Simulation summary

Formula & Space group & Functional & Result \\
\hline
TlH2SCl & Pmma & r²SCAN+rVV10 & hole DOS mass m$_{dh}$ 0.65 m0; effective DOS N$_v$ (T = 300 K) 1.3e+19 cm^-3; ΔE(VB1–VB2) 0.88 eV \\
Hf2Se3S3 & Pm & r²SCAN+rVV10 & hole DOS mass m$_{dh}$ 1.2 m0; effective DOS N$_v$ (T = 300 K) 3.2e+19 cm^-3; ΔE(VB1–VB2) 0.21 eV \\
UTiBr6 & C2/m & r²SCAN+U+rVV10 & hole DOS mass m$_{dh}$ 4.0 m0; effective DOS N$_v$ (T = 300 K) 2e+20 cm^-3; separation of the two highest valence bands in the VBM spin channel 0.16 eV \\
monoclinic Sc$_2$O$_2$IBr & C2/m, #12 & r²SCAN+rVV10 & hole DOS mass m$_{dh}$ 3.5 m0; effective DOS N$_v$ (T = 300 K) 1.6e+20 cm^-3; ΔE(VB1–VB2) 0.00 eV \\
(NH4)2Mg3(SO4)3(OH)2·2H2O & Cmc21 & r²SCAN+rVV10 & hole DOS mass m$_{dh}$ 9.0 m0; effective DOS N$_v$ (T = 300 K) 6.7e+20 cm^-3; ΔE(VB1–VB2) 0.00 eV \\
triclinic LaNCl$_3$ & P$\bar{1}$, #2 & r²SCAN+rVV10 & hole DOS mass m$_{dh}$ 14 m0; effective DOS N$_v$ (T = 300 K) 1.4e+21 cm^-3; ΔE(VB1–VB2) 0.00 eV \\
monoclinic LiGa(NH$_2$)$_4$ & P2$_1$/c, #14 & r²SCAN+rVV10 & hole DOS mass m$_{dh}$ 12 m0; effective DOS N$_v$ (T = 300 K) 1e+21 cm^-3; ΔE(VB1–VB2) 0.00 eV \\
monoclinic CaSb$_2$O$_4$ & C2/m, #12 & r²SCAN+rVV10 & hole DOS mass m$_{dh}$ 2.2 m0; effective DOS N$_v$ (T = 300 K) 8.2e+19 cm^-3; ΔE(VB1–VB2) 0.02 eV \\
monoclinic C$_4$H$_{16}$I$_4$N$_2$O$_2$Pb & P2$_1$/c, #14 & r²SCAN+rVV10 & hole DOS mass m$_{dh}$ 0.45 m0; effective DOS N$_v$ (T = 300 K) 7.6e+18 cm^-3; ΔE(VB1–VB2) 0.32 eV \\
monoclinic Cm$_2$Br$_5$ & P2$_1$/m, #11 & r²SCAN+rVV10 & hole DOS mass m$_{dh}$ 2.9 m0; effective DOS N$_v$ (T = 300 K) 1.2e+20 cm^-3; separation of the two highest valence bands in the VBM spin channel 0.03 eV \\
In2Se5 & C2/c & r²SCAN+rVV10 & hole DOS mass m$_{dh}$ 1.9 m0; effective DOS N$_v$ (T = 300 K) 6.4e+19 cm^-3; ΔE(VB1–VB2) 0.00 eV \\
orthorhombic vanadium technetium oxide VTc$_2$O$_9$ & Cmc2$_1$, #36 & r²SCAN+rVV10 & hole DOS mass m$_{dh}$ 18 m0; effective DOS N$_v$ (T = 300 K) 1.8e+21 cm^-3; separation of the two highest valence bands in the VBM spin channel 0.00 eV \\